Simulation summary

SrCa3O4 (space group Pm-3m) by r²SCAN+rVV10 → magnetic moment 0.00 Bohr magnetons per atom
trirutile Cr2TeO6 by r²SCAN+rVV10 → magnetic moment 0.00 Bohr magnetons per atom
TbP3S6 (space group P21/m) by r²SCAN+rVV10 (remark: 4f moments left out) → magnetic moment 0.00 Bohr magnetons per atom
La4Co2Sn5 (space group C2/m) by r²SCAN → magnetic moment 0.00 Bohr magnetons per atom
Sm3Ru (space group Pnma) by r²SCAN (remark: 4f moments left out) → magnetic moment 0.00 Bohr magnetons per atom
Ce3Rh4 (space group R-3) by r²SCAN → magnetic moment 0.00 Bohr magnetons per atom
GaN by r²SCAN → magnetic moment 0.00 Bohr magnetons per atom
HfTi2AlN (space group Cmcm) by r²SCAN → magnetic moment 0.00 Bohr magnetons per atom
K6CdTe4 (space group P63mc) by r²SCAN → magnetic moment 0.00 Bohr magnetons per atom
HgBeTe2 (space group I-42d) by r²SCAN → magnetic moment 0.00 Bohr magnetons per atom
HfGe2 (space group Cmcm) by r²SCAN+rVV10 → magnetic moment 0.00 Bohr magnetons per atom
NdIrGe (space group Pnma) by r²SCAN (remark: 4f moments left out) → magnetic moment 0.00 Bohr magnetons per atom
BaZn2P2 (space group P-3m1) by r²SCAN → magnetic moment 0.00 Bohr magnetons per atom
MgSi (space group Cmcm) by r²SCAN → magnetic moment 0.00 Bohr magnetons per atom
Li2Ag5Cd5 (space group P3m1) by r²SCAN+rVV10 → magnetic moment 0.00 Bohr magnetons per atom
NaScP2S6 (space group Fdd2) by HSE06 → magnetic moment 0.00 Bohr magnetons per atom
Ti5Rh6Al (space group Immm) by r²SCAN (remark: the magnetic order is undecided) → magnetic moment 0.00 Bohr magnetons per atom
Ni3Al13 (space group R3c) by r²SCAN → magnetic moment 0.00 Bohr magnetons per atom
Mg4VO5 (space group C2/m) by r²SCAN+rVV10 → magnetic moment 0.00 Bohr magnetons per atom
Gd6WO12 (space group R-3) by r²SCAN+rVV10 → magnetic moment 0.00 Bohr magnetons per atom
TiGeO4 (space group Cmmm) by HSE06 → magnetic moment 0.00 Bohr magnetons per atom
TlNdTe4 (space group P4/nbm) by HSE06+D3 (remark: 4f moments left out) → magnetic moment 0.00 Bohr magnetons per atom
FeAlGe (space group I4mm) by r²SCAN → magnetic moment 0.00 Bohr magnetons per atom
melilite-type Ba2MgSi2O7 by r²SCAN+rVV10 → magnetic moment 0.00 Bohr magnetons per atom